When BaAuScTe3 [Pnma] is calculated with r²SCAN+rVV10 shifted to the HSE06 gap, the refractive index at 589 nm (along a) is 3.71, the refractive index at 589 nm (along b) is 3.76 and the refractive index at 589 nm (along c) is 4.47. We ran r²SCAN+rVV10 on In2GaSe4 [I-42m] and found that its states at the Fermi level per eV per atom of its element (In 5s) is 0.43, its states at the Fermi level per eV per atom of its element (In 5p) is 0.17, its states at the Fermi level per eV per atom of its element (Ga 4s) is 0.007, its states at the Fermi level per eV per atom of its element (Ga 4p) is 0.038 and its states at the Fermi level per eV per atom of its element (Se 4p) is 0.20. We ran r²SCAN+U on Sr2FeAuO6 [C2/m] and found that its mean Bader basin volume (Sr) is 15.5 Å³, its mean Bader basin volume (Fe) is 7.2 Å³, its mean Bader basin volume (Au) is 11.8 Å³ and its mean Bader basin volume (O) is 12.2 Å³. We ran r²SCAN+U on 2H-CuFeO2 and found that its energy above hull is 12 meV/atom and its density is 5.50 g/cm³. Experiment gives CuFeO2 (delafossite, R-3m) a density of 5.52 g/cm³ (synthetic). We ran r²SCAN+rVV10 shifted to the HSE06 gap on hexagonal Sr2TeS [P63/mmc, hexagonal] and found that its refractive index at long wavelengths is 2.23, its electronic permittivity is 4.98, its refractive index at 589 nm is 2.37, its birefringence at long wavelengths is 0.022, its birefringence at 589 nm is 0.009 and its onset of direct absorption at 1 per μm is 3.08 eV. When Ruddlesden–Popper Li2SrTa2O7 [Cmcm, orthorhombic] is calculated with r2SCAN, the mean Bader charge (Li) is 0.91 e, the mean Bader charge (Sr) is 1.63 e, the mean Bader charge (Ta) is 3.02 e and the mean Bader charge (O) is -1.36 e. We ran r2SCAN on tetragonal Mg4AuSn3 [P4/mmm, tetragonal] and found that its interband ε2 (0.5 eV) is 45, its interband ε2 (0.75 eV) is 34, its interband ε2 (1 eV) is 28, its interband ε2 (1.25 eV) is 30, its interband ε2 (1.5 eV) is 22 and its interband ε2 (2 eV) is 14. We ran r²SCAN+rVV10 on K2RaSnPo4 [I-42m] and found that its electron density of states mass is 0.33 m_e, its effective density of conduction states at 300 K is 4.7e+18 per cm³, its distance to the next conduction band is 1.63 eV, its hole mass is 0.79 m_e, its hole density of states mass is 1.1 m_e and its effective density of valence states at 300 K is 2.7e+19 per cm³. When hexagonal SrPtTe [P63/mmc, hexagonal] is calculated with r²SCAN+rVV10, the reflectance (450 nm) is 36 %, the reflectance (550 nm) is 42 %, the reflectance (633 nm) is 45 % and the reflectance (650 nm) is 44 %. We ran r²SCAN+U on triclinic BaCr2PaO8 [P-1, triclinic] and found that its magnetisation is 0.17 T. When orthorhombic CsKMgH4 [Cmcm, orthorhombic] is calculated with HSE06, the calculated band gap is 3.97 eV. We ran r²SCAN+U shifted to the HSE06 gap on orthorhombic Ca2MoO4 [Pbca, orthorhombic] and found that its calculated onset above band gap is 0.22 eV, its onset of direct absorption at 10 per μm is 3.01 eV, its direct absorption at 589 nm is 2.5 per μm and its efficiency of an ideal solar cell 0.5 μm thick by direct absorption is 13.3 %. We ran r2SCAN on tetragonal Y2Sc4Si3O2 [I4/mmm, tetragonal] and found that its mean Bader charge (Y) is 1.70 e, its mean Bader charge (Sc) is 1.57 e, its mean Bader charge (Si) is -2.25 e and its mean Bader charge (O) is -1.48 e. We ran r2SCAN on orthorhombic Ba2PdAuAl4 [Amm2, orthorhombic] (remark: metallic, and in good metals electrons carry most of the heat) and found that its bulk over shear modulus is 1.86, its longitudinal sound speed is 4.04 km/s, its transverse sound speed is 2.26 km/s, its mean sound speed is 2.52 km/s, its Debye temperature is 256 K and its minimum lattice thermal conductivity is 0.56 W/(m K). When FeW3(PO4)6 [P1] is calculated with r²SCAN+U, the field gradient Vzz (Fe) is -0.79 ×10²¹ V/m² and the field gradient's asymmetry (Fe) is 0.98. When Pt3Ga5Si [C2/c] is calculated with r2SCAN, the electrons per atom (filled shells, Pt 5d) is 8.9, the band centre from the Fermi level (filled shells, Pt 5d) is -4.25 eV, the electrons per atom (filled shells, Ga 4s) is 1.1, the band centre from the Fermi level (filled shells, Ga 4s) is -6.98 eV, the electrons per atom (filled shells, Ga 4p) is 2.0 and the band centre from the Fermi level (filled shells, Ga 4p) is -4.17 eV.